DFT results

formula	symmetry	system	functional	remark	result
Mg7Nb18O36	P-3m1	-	r2SCAN	-	atomic volume 11.6 Å³/atom
N10OP6Zn	C2/m, monoclinic	-	r²SCAN+rVV10	-	net magnetic moment μ 0.00 μ_B/atom
N5Sc5Ta2	I4/mmm, tetragonal	compare: mixture	RPBE against the same mixture relaxed again	-	ΔE_RPBE vs. competing-phase mixture 72 meV atom⁻¹
HfMg2Se8Sn2	P4_3, tetragonal	-	r²SCAN+rVV10	-	calculated band gap 1.08 eV
Cs4Mo4O32S7Te	P3, trigonal	-	r²SCAN+U	the magnetic order is undecided	largest local moment 1.80 μ_B; Js 0.18 T; magnetic energy difference ΔE = E_other − EFM (lowest-energy other order) 0.0 meV per magnetic atom
KLaTi3Bi3Sb2	C2/m	-	r²SCAN+rVV10	-	ΔHf -0.66 eV atom⁻¹
As4Hf5	I4/m, tetragonal	-	r2SCAN	-	crystallographic density Dx 9.82 g/cm^3; E_hull (compound itself excluded from the hull) 188 meV atom⁻¹; cohesive energy of the solid 5.70 eV atom⁻¹; density of states at the Fermi energy 0.46 per eV per atom
AlCd2CuTe4	I-42m, tetragonal	-	r2SCAN	-	ΔHf -0.48 eV atom⁻¹
CsPa3O2N4	P21/c	-	HSE06	-	calculated band gap 2.49 eV
Bi2O7Si2	C2/m, monoclinic	-	r2SCAN	-	atomic volume 13.9 Å³/atom
As6Ca4Rh7(211) surface	Im-3m, cubic	-	r2SCAN	-	surface formation energy 1.23 J m⁻²
NaSc36As32Te8	C2/m	-	r²SCAN+rVV10	-	modulus of elasticity in shear 47 GPa; elastic modulus 118 GPa